Calculated properties

[r²SCAN+rVV10] Ru(0001), with a quarter layer of O in hcp hollows (2×2), surface O atom (bonded to 3 Ru, and to Ga of the adsorbate; 0.1 Å above the adsorbate-free surface's top heavy atom) beside intact adsorbed GaCl3, coverage 0.99 per nm² (remark: at best metastable, as a reacted form is lower): d_min(O–Ru) = 2.08 angstrom, largest bonded O–Ru distance = 2.10 angstrom, surface–adsorbate O–Ga bond length = 1.90 angstrom
[HSE06 on r²SCAN geometries] a-InGaO (In:Ga = 2:1), In atom (bonded to 6 O; to 5 O without the defect; 2.61 Å from the defect) at an O vacancy holding two H (charge +2; as one H on metal and a hydroxyl; the missing O was bonded to 2 In and 2 Ga; nearest metals Ga at 1.8 Å, Ga at 1.9 Å, In at 2.7 Å, In at 3.2 Å and Ga at 3.5 Å) (remark: such values missed their lab check, which had only other elements; a learned potential made the glass; includes a lasting rearrangement of the glass): nuclear quadrupole interaction constant C_Q(¹¹⁵In) = 197 MHz
[one-shot HSE06 on r²SCAN+rVV10 orbitals and geometries] unsupported (100) nanosheet of 8 cation layers taken from cubic rock-salt GaN (Fm-3m), 2 adsorbed H₂O per face in a 2×2 cell (36 Å²) (remark: this method missed its lab check; it may have no barrier to the lower form; sensitive to the arrangement of H; only metastable; the k-mesh can miss a band edge): IP (bulk VBM, average of both sides) = 1.96 eV
[PBEsol] niobium adatom on rhodium (110) (remark: the same calculation in r2SCAN+rVV10 missed its lab check on metal adatoms; one such structure, met by chance): E_ads (free-atom reference) after it has entered or rearranged the surface = -8.883 eV